At the PET-MAD-S 1.6 (machine-learned potential) level, Nb4C3Si MAX phase shows a lowest zone-center optical phonon frequency (negative if imaginary) of 66.82 cm-1.
At the GGA-PBEsol level, RuPdZnPb (P4mm) (+1.6% biaxial strain in the (001) plane, other dimensions held) shows a lowest zone-center optical phonon frequency (negative if imaginary) of 77.55 cm-1.
At the Buckingham (force field) level, rutile TiO2 (+1.5% biaxial strain in the (001) plane) shows a lowest zone-center optical phonon frequency (negative if imaginary) of 165.9 cm-1.
According to SevenNet-0 (machine-learned potential), PbZn2SeTe2 (Cm) has a lowest zone-center optical phonon frequency (negative if imaginary) of 14.04 cm-1.